Calculated properties

* fluorinated m-HfO2(-111) with 18.3 F/nm², ligand transfer F* + CH3COOH → CH3COO* + HF, which hands CH3COO to a top Hf atom (originally bonded to 5 F and 3 O), 1.31 nm² supercell: RPBE//r²SCAN+rVV10 (remark: not checked against measurements; includes a rearrangement after desorption; other bonds change too; the ligand ends on another atom; the starting site has a lower form; the surface is metastable, as it has a lower form) desorption energy of the product molecule -0.76 eV
* clean (110) facet of GaP, etch step *PH2 + *PH → *P + PH3(g) (PH3 forming from PH2 and a neighbouring PH; once the site has reacted with 3 HBr), cell area 1.25 nm²: rev-vdW-DF2//r²SCAN+rVV10 (remark: not checked against measurements; a better way to the gas may need less; the product's form varies between like surfaces) desorption energy E_des of the volatile product 0.83 eV
* amorphous Si3N4 with 4.3 NH2 and 4.3 NH per nm², etch step (*N)2(*NH)SiF + HF(g) + NH3(g) → (*N)(*NH)SiF2 + *NH + NH3(g) (HF breaking the Si-N back bond (to *N), with NH3 as the proton's relay), at the Si that starts bonded to F at 1.61, N at 1.70, N at 1.78 and N at 1.82 Å, whose 1.78 Å bond breaks, 1.16 nm² cell: rev-vdW-DF2//r²SCAN+rVV10 (remark: not checked against measurements; a better way to the gas may need less; its edge-sharing tetrahedra may be unusually reactive; one patch of a glass that a learned potential made; one site of one small amorphous model; other bonds change too; the surface is metastable, as it has a lower form) desorption energy E_des of the volatile product 0.22 eV
* α-cristobalite SiO2(101) surface with a single-silanol density of 4.9 nm⁻², reaction O-Mn(iPr-amd)* + NH3 → O-Mn(NH2)* + HiPr-amd (co-reactant's ligand exchange; following O-H* + Mn(iPr-amd)2 → O-Mn(iPr-amd)* + HiPr-amd; the grafted Mn is bonded to one O and one OH of the surface; iPr-amd = N,N'-diisopropylacetamidinato), 1.63 nm² supercell: RPBE//r²SCAN+rVV10 (remark: not checked against measurements; includes a rearrangement after desorption; other bonds change too) desorption energy E_des (gaseous product) -1.14 eV
* AlN(10-10), with one NH2 on each top Al and one H on each top N, reaction N-H* + AlHMe2 → N-AlMe2* + H2 (first ligand exchange), 0.93 nm² cell: rev-vdW-DF2//r²SCAN+rVV10 (remark: not checked against measurements; includes a rearrangement after desorption) desorption energy E_des (gaseous product) -1.06 eV
* hydroxylated m-ZrO2(-111) with 4.5 bridging OH per nm², reaction O-H* + (O)2Zr(NEtMe)2* → (O)3Zr(NEtMe)* + HNEtMe (later ligand exchange; following O-H* + Zr(NEtMe)4 → O-Zr(NEtMe)3* + HNEtMe and then O-H* + O-Zr(NEtMe)3* → (O)2Zr(NEtMe)2* + HNEtMe; the grafted Zr is bonded to four O of the surface), cell area 1.33 nm²: RPBE//r²SCAN+rVV10 (remark: not checked against measurements; may be largely strain) desorption energy of the gaseous byproduct 0.71 eV
* AlOF (amorphous), ligand transfer F* + B(CH3)3 → CH3* + BF(CH3)2, which hands CH3 to a top Al atom (originally bonded to 4 F and 2 O), 1.39 nm² supercell: r²SCAN+rVV10 (remark: not checked against measurements; includes a rearrangement after desorption; one site of one small amorphous model; the starting site has a lower form) desorption energy of the product molecule -0.15 eV
* Ge(100)-(2×1), with one H on each dimer atom, etch step (*Ge)2(*GeH)GeH + Br(g) → (*Ge)2(*GeH)Ge• + HBr(g) (Br• taking H), 1.28 nm² cell: rev-vdW-DF2//r²SCAN+rVV10 (remark: not checked against measurements; the path is probably at a poor site) desorption energy E_des of the volatile product 0.29 eV
* hydroxylated α-Al2O3(0001), with 5.1 terminal OH and 5.1 bridging OH per nm², reaction O-H* + InMe3 → O-InMe2* + CH4 (first ligand exchange), 1.37 nm² cell: HSE06-D3(BJ)//r²SCAN+rVV10 (remark: not checked against measurements; includes a rearrangement after desorption) desorption energy of the gaseous byproduct -0.46 eV